Simulation summary

Formula & Symmetry & Case & Theory & Remark & Result \\
\hline
Hg$_2$Mg$_4$SeTe$_5$ & No. 156 & - & r2SCAN meta-GGA & - & formation energy from the elements -0.78 eV per atom \\
Lu2Si2Se7 & C2/m & - & HSE06 hybrid DFT & doubtful: it includes the strain energy of another functional's geometry & formation energy from the elements -1.00 eV per atom \\
1T-TiTe2 & P-3m1 & +4.5% shear strain between [1-100] and [11-20] & HSE06+D3(BJ) & - & N(E) within ~0.2 eV of E$_F$ 0.320 states/eV per atom; mean Fermi speed 5.373 10⁵ m/s; strain energy E$_s$ 6.395 meV/atom; τ 1.840 GPa \\
Te & R-3 & at 0.5 GPa & HSE06 hybrid DFT & - & lowest optical phonon frequency at Γ (imaginary shown as negative) 61.90 1/cm \\